| Crystal | Space group | Case | Functional | Remark | ⁴³Ca quadrupolar coupling constant CQ [MHz] | Integrated spin magnetization in the atom's Voronoi volume [electrons] |
|---|---|---|---|---|---|---|
| wurtzite GaN | P63mc | Ca on Ga's site next to In on Ga's site, charge +1, spin 1, about Cs symmetry, nucleus: Ca with 5 N at 2.19 to 2.90 Å, part of the defect, 2.26 Å from the atom with the most spin | DD-PBE0 on HSE06 geometries | - | 3.52 | 0.082 |
| monoclinic HfO2 | - | hafnium-site calcium adjacent to hafnium-site tantalum, charge 0, spin 1/2, about C1 symmetry, nucleus: Ca with 7 O at 2.25 to 2.37 Å, part of the defect, 2.35 Å from the atom with the most spin | DD-PBE0 on HSE06 geometries | this charge is never the stable one | -3.39 | 0.015 |
| α-Al2O3 | - | aluminum-site calcium adjacent to aluminum-site zirconium, charge +1, spin 1/2, about C1 symmetry, nucleus: Ca with 6 O at 2.06 to 2.40 Å, part of the defect, 4.08 Å from the atom with the most spin | PBEsol on HSE06 geometries | - | -5.57 | 0.017 |